gas-phase reaction Hf(CH3)2Cp2 + Si(CH3)(OSiH3)3 → Hf(CH3)3Cp + Si(OSiH3)3(cyclo[CHCHCHCHCH]), second reactant: a molecular model of a methyl; surface modeled: a low-k organosilicate; ωB97X-D3(BJ); r(Hf–C) for the bond formed in the first product: 2.23 angstrom; Mayer bond order of the new Hf-C bond in the first product: 1.01; Hf Hirshfeld charge (first product): 0.66 e; new Si–C bond length in the second product: 1.87 angstrom; MBO of the newly formed Si–C bond in product 2: 0.98; Hirshfeld charge of the reaction-site Si atom in the second product: 0.56 e